DFT results

Q: What does LDA give for Ge substituting for P in In4As3P (P-43m) (1 in 4) (remark: doubtful)?
A: The net magnetic moment of the simulation cell (spin only) is 0.110 μB and the largest on-site spin moment is 0.019 μB.

Q: What does PBE give for a substitutional Sn impurity at the Sb site in GaAlAsSb (Pmm2, No. 25) (doped at 1 in 8, biaxially strained by -3% in the (001) plane (tetragonal {001})) (remark: doubtful)?
A: The net magnetic moment of the simulation cell (spin only) is 0.364 μB and the largest on-site spin moment is 0.048 μB.

Task: estimate the LDA+U result for a neutral vanadium monovacancy in MgV<sub>2</sub>O<sub>6</sub> (C2/m, No. 12) (27-atom simulation cell).
Answer: net magnetic moment of the simulation cell (spin only) 0.999 μB and largest on-site spin moment 0.746 μB

Q: What does r2SCAN give for a neutral P monovacancy in zinc-blende InP (F-43m, No. 216) (32-atom simulation cell) (remark: doubtful)?
A: The net magnetic moment of the simulation cell (spin only) is 0.333 μB and the largest on-site spin moment is 0.015 μB.

Q: What does SCAN give for a substitutional P impurity at the Si site (site 6 of 9) in GeSi<sub>3</sub> (P3m1, No. 156) (x_P = 11.1%) (remark: doubtful)?
A: The net magnetic moment of the simulation cell (spin only) is 0.142 μB and the largest on-site spin moment is 0.022 μB.

Q: What does PBE give for a substitutional N impurity at the O site (site 4 of 4) in Ba<sub>2</sub>SrHf<sub>3</sub>O<sub>9</sub> (Cmmm, No. 65) (1 out of 18)?
A: The net magnetic moment of the simulation cell (spin only) is 1 μB and the largest on-site spin moment is 0.593 μB.

Q: What does PBEsol give for a neutral La-on-Nb antisite (site 1 of 2) in LaYNb2O8 (C2) (24-atom cell)?
A: The net magnetic moment of the simulation cell (spin only) is 2 μB and the largest on-site spin moment is 0.307 μB.

Q: What does PBE+D3(BJ) give for a substitutional Br impurity at the Se site (site 3 of 4) in MoSSe (P3m1, No. 156) (x_Br = 8.33%) (remark: doubtful)?
A: The net magnetic moment of the simulation cell (spin only) is 0.420 μB and the largest on-site spin moment is 0.082 μB.

Q: What does PBEsol give for Ta substituting for Os in pyrite-type OsS2 (Pa-3) (25% Ta) (remark: doubtful)?
A: The net magnetic moment of the simulation cell (spin only) is 0.000 μB and the largest on-site spin moment is 0.000 μB.

Task: estimate the PBE+D3(BJ) result for a neutral In monovacancy in InGaS<sub>2</sub> (P-6m2, No. 187) (32-atom simulation cell) (remark: doubtful: the moment doesn't fit the electron count, so bands are partly filled on this k-mesh).
Answer: net magnetic moment of the simulation cell (spin only) 0.556 μB and largest on-site spin moment 0.029 μB

Task: estimate the AM05 result for a neutral Br interstitial in HfZrBr<sub>8</sub> (P2, No. 3) (30-atom simulation cell).
Answer: net magnetic moment of the simulation cell (spin only) 1 μB and largest on-site spin moment 0.333 μB

Q: What does MS2 give for a substitutional Ti impurity at the Ta site (site 2 of 2) in YLuTa<sub>2</sub>O<sub>8</sub> (P2, No. 3) (1 out of 4)?
A: The net magnetic moment of the simulation cell (spin only) is 1 μB and the largest on-site spin moment is 0.160 μB.

Q: What does PBE give for a substitutional Sb impurity at the Cd site in sphalerite-type CdTe (1 out of 16) (remark: doubtful)?
A: The net magnetic moment of the simulation cell (spin only) is 0.926 μB.

Task: estimate the rSCAN result for a neutral Si vacancy in Ge2SiN4 (I-42d) (28-atom cell).
Answer: net magnetic moment of the simulation cell (spin only) 4 μB and largest on-site spin moment 0.563 μB

Q: What does r2SCAN+D3(BJ) give for Si substituting for Ga (site 2 of 2) in Ga2AlP3 (P3m1) (12.5% Si) (remark: doubtful)?
A: The net magnetic moment of the simulation cell (spin only) is 0.227 μB and the largest on-site spin moment is 0.023 μB.

Q: What does r2SCAN give for a substitutional Se impurity at the Cl site (next to 2 Li and 4 Na) in Na<sub>4</sub>Li<sub>2</sub>MnCl<sub>8</sub> (I4/mmm, No. 139) (1 out of 16) (remark: doubtful: the moment doesn't fit the electron count, so bands are partly filled on this k-mesh)?
A: The net magnetic moment of the simulation cell (spin only) is 10.75 μB and the largest on-site spin moment is 4.414 μB.